Computed values

* calcium- and silicon-codoped wurtzite GaN, with 16.7% and 16.7% of cation sites occupied, respectively, (0001)-oriented film at 0% biaxial strain, single Ga32Ca8Si8N48 special quasirandom structure: DFT (LDA) (remark: not checked against measurements) thickness-extensional coupling factor squared, k_t² 2.5 %
* calcium- and titanium-codoped wurtzite GaN, with 8.33% and 8.33% of cation sites occupied, respectively, (0001)-oriented film at 0% biaxial strain, single Ga40Ca4Ti4N48 special quasirandom structure: r2SCAN+rVV10 (remark: not checked against measurements) thickness-extensional coupling factor squared, k_t² 3.6 %
* Zn0.67Mg0.33O (wurtzite), Ga content 4.17% of cation sites, compensating cation vacancies 2.08% of cation sites, zero pressure, one Zn29Mg16Ga2O48 SQS: DFT-HSE06 (remark: not checked against measurements) thickness-extensional coupling factor squared, k_t² 11.8 %
* AlN (wurtzite, overall cation-site occupancy: Mg 25%, Hf 25%, adjacent basal planes filled with dopants in turn), fully relaxed Al24Mg12Hf12N48 supercell: DFT (LDA) (remark: the same calculation in r2SCAN+rVV10 missed its lab check) thickness-extensional coupling factor squared, k_t² 10.5 %
* wurtzite ZnO with Y on 12.5% of the cation sites and compensating vacancies on 6.25% of the cation sites, stress-free, one quasi-random Zn39Y6O48 cell: DFT (LDA) (remark: not checked against measurements) thickness-extensional coupling factor squared, k_t² 11.0 %
* wurtzite BeO with Zn on 25% of the cation sites, stress-free, one quasi-random Be36Zn12O48 cell: DFT-PBEsol (remark: not checked against measurements) thickness-extensional coupling factor squared, k_t² 1.3 %
* wurtzite Al0.67Sc0.33N with Mg on 2.08% of the cation sites and Si on 2.08% of the cation sites, stress-free, one quasi-random Al30Sc16SiMgN48 cell: DFT-HSE06 (remark: the same calculation in r2SCAN+rVV10 missed its lab check) thickness-extensional coupling factor squared, k_t² 21.2 %